{"compound": "tetragonal ZnGeP₂ (zinc germanium phosphide)", "space_group": "P-4m2, No. 115", "method": "r2SCAN meta-GGA", "electron effective mass in the ab plane [m₀]": 0.17, "effective electron mass in the c direction [m₀]": 0.22}
{"compound": "orthorhombic Cs1 Pd1 Rb1 S2", "space_group": "Imm2, No. 44", "method": "r2SCAN+rVV10", "electron effective mass along the a axis [m₀]": 0.75, "effective electron mass in the b direction [m₀]": 1.3, "effective electron mass in the c direction [m₀]": 8.1}
{"compound": "monoclinic Fe1 H1 Li2 O8 P2", "space_group": "P2₁, No. 4", "method": "r2SCAN+U", "electron effective mass along the a axis [m₀]": 35}
{"compound": "Ba2ZnCl6", "space_group": "P21/c", "method": "r2SCAN+rVV10", "effective electron mass in the b direction [m₀]": 0.65, "effective mass of electrons at an angle of 10° to the crystallographic c axis [m₀]": 0.78, "electron effective mass at 10° from the normal to the bc plane [m₀]": 0.93}
{"compound": "π-yttrium borate", "method": "r2SCAN meta-GGA", "electron effective mass in a direction tilted 16 degrees from the perpendicular to the ab plane [m₀]": 1.3, "effective mass m_n* for electrons 16° away from the a axis [m₀]": 1.7, "effective electron mass in the b direction [m₀]": 3.0}
{"compound": "monoclinic Al1 Au1 S2", "space_group": "C2/c, No. 15", "method": "r2SCAN+rVV10", "effective mass m_n* for electrons 19° away from the a axis [m₀]": 0.55, "electron effective mass in a direction tilted 19 degrees from the perpendicular to the ab plane [m₀]": 0.80, "effective electron mass in the b direction [m₀]": 1.6}
{"compound": "tetragonal Al2 Ge1 Se1", "space_group": "I-42d, No. 122", "method": "r2SCAN meta-GGA", "electron effective mass in the ab plane [m₀]": 0.45, "effective electron mass in the c direction [m₀]": 0.36}
{"compound": "monoclinic F6 K1 Rb2 Tl3", "space_group": "C2/m, No. 12", "method": "r2SCAN meta-GGA", "effective electron mass in the b direction [m₀]": 0.44, "electron effective mass in a direction tilted 28 degrees from the perpendicular to the ab plane [m₀]": 0.88, "electron effective mass m_e* at 7° to [10−1] [m₀]": 0.97}
{"compound": "Rb3Ac3NpS8", "space_group": "R-3m", "method": "r2SCAN+rVV10", "electron effective mass in the ab plane [m₀]": 3.2}
{"compound": "Tm2GeI2", "space_group": "R-3m", "method": "r2SCAN+rVV10", "electron effective mass in the ab plane [m₀]": 0.24, "effective electron mass in the c direction [m₀]": 9.5}
{"compound": "SrIn2As2", "space_group": "P2/m", "method": "r2SCAN+rVV10", "effective mass of electrons at an angle of 15° to the crystallographic c axis [m₀]": 0.26, "effective mass of electrons in the plane perpendicular to that direction [m₀]": 0.11}
{"compound": "hexagonal Cs1 Gd1 S1 Se1", "space_group": "P-6m2, No. 187", "method": "r2SCAN+rVV10", "electron effective mass in the ab plane [m₀]": 0.54, "effective electron mass in the c direction [m₀]": 0.64}
{"compound": "rhombohedral Ac3 K4 Pu1 S8", "space_group": "R-3m, No. 166", "method": "r2SCAN+rVV10", "electron effective mass in the ab plane [m₀]": 8.4}
{"compound": "monoclinic Na₂CoV₂O₄F₆·2H₂O", "space_group": "P2₁/c, No. 14", "method": "r2SCAN+U", "electron effective mass in a direction tilted 2 degrees from the perpendicular to the ab plane [m₀]": 4.2, "effective mass m_n* for electrons 2° away from the a axis [m₀]": 8.1, "effective electron mass in the b direction [m₀]": 16}
{"compound": "monoclinic Cd₃(AsO₄)₂ (cadmium arsenate)", "space_group": "P2₁/c, No. 14", "method": "r2SCAN meta-GGA", "effective mass of electrons at an angle of 18° to the crystallographic c axis [m₀]": 0.31, "effective electron mass in the b direction [m₀]": 0.32, "electron effective mass at 18° from the normal to the bc plane [m₀]": 0.34}
{"compound": "trigonal F6 Li2 Na2 Ni1", "space_group": "P-31m, No. 162", "method": "r2SCAN+U", "electron effective mass in the ab plane [m₀]": 36, "effective electron mass in the c direction [m₀]": 16}